- iron metagermanate clinopyroxene(001) surface, 10.0 Å film: DFT (PBEsol) computed bandgap energy 0.0 eV